| formula | symmetry | case | expt. | functional | result |
|---|---|---|---|---|---|
| trigonal CuAl₂(0001) | P3̄m1 | 12.4 Å slab | - | optB88-vdW | work function 4.39 eV |
| AlPt | - | (001)-cut slab, roughly 7 Å in thickness, outermost Al sites occupied by Ni | - | DFT-PBEsol | magnetization M 0.04 μB/atom |
| cubic NiMoTi₂ | Fm3̄m | neutral Ti-on-Ni antisite (TiNi), 32-atom supercell | - | DFT (LDA) | average DOS within approximately ±0.4 eV of the Fermi level 0.783 states/eV per atom |
| B31 nickel monosilicide(001) | - | 8.3 Å slab | NiSi (Pnma): work function 4.82 eV | AM05 | work function 4.27 eV |